DFT results

GGA-PBEsol run on ZnRhF6 in R-3, +2.4% biaxial strain in the (0001) plane finished: density of states within about 0.2 eV of the Fermi energy = 0.847 states/eV per atom, spin polarisation near the Fermi level = -95.48 %, maximum local spin moment = 0.574 μ_B, strain-induced change in total energy = 1.666 meV atom⁻¹, mean in-plane stress (negative in compression) = 0.829 GPa
r²SCAN+rVV10 run on rhombohedral SnGeSb₂Se₅ in #160 finished: lowest ω_opt(Γ) (< 0 if imaginary) = 26.53 1/cm
MS-PBEl run on trigonal In₄NP₂Sb in #156 finished: calculated electronic band gap = 0.0 eV
LDA (VWN) run on orthorhombic Hf₂Ta₂C₃N in #47 finished: density of states within about 0.2 eV of the Fermi energy = 0.231 states/eV per atom
SOGGA run on La2PtSe in R-3m finished: volume per atom = 27 Å³ per atom
r²SCAN-L run on tetragonal Pd₃CuZn₂ in #123 finished: volume per atom = 14 Å³ per atom
GGA-PBEsol run on rhombohedral PbCdSe₂ in #166 (remark: doubtful: the gap is so narrow that the bands may be inverted) finished: hole effective mass (harmonic mean over directions) = 0.410 m₀
GGA-PBEsol run on SrCaO2 in P4/mmm, at 4 GPa finished: lowest ω_opt(Γ) (< 0 if imaginary) = 153.0 1/cm, directionally averaged lattice thermal conductivity κ_L at 300 K = 10.02 W m⁻¹ K⁻¹, 300 K lattice thermal conductivity (LTC) transverse to the c axis = 10.48 W m⁻¹ K⁻¹, κ_L along the c axis at 300 K = 9.099 W m⁻¹ K⁻¹, mean phonon thermal conductivity κ_ph at 300 K, excluding phonon-isotope scattering = 10.10 W m⁻¹ K⁻¹
r²SCAN run on Ag2HgSbTe4 in I-42m finished: lowest ω_opt(Γ) (< 0 if imaginary) = 22.77 1/cm
GGA-PBEsol run on MnAl in Cmcm finished: net spin moment = 1.2 Bohr magnetons per atom
SevenNet-l3i5+D3(BJ) (machine-learned potential) run on monoclinic ordered GeS₀.₅Se₁.₅ in #8 (remark: doubtful: it relaxed to a cell whose proportions differ from the given one's by over 8%; without LO-TO splitting) finished: maximum zone-center phonon frequency (no LO-TO splitting) = 389 1/cm
sX-LDA run on GaBi in P4/nmm finished: calculated electronic band gap = 0.0 eV
DD-RSH-CAM+SOC run on orthorhombic Ta₂O₅ in #65 finished: calculated electronic band gap = 4.7 eV [measured: Ta2O5 (phase not stated): band gap = 3.9 eV]
SG4 run on tetragonal BaAl₂S₄ in #97 finished: bulk modulus K = 35 GPa
r²SCAN+D3(BJ)-ATM run on Ag2SnTeO6 in R3 finished: volume per atom = 14 Å³ per atom
LDA run on rhombohedral In₂Al₅P₃As₄ in #160 finished: calculated electronic band gap = 1.3 eV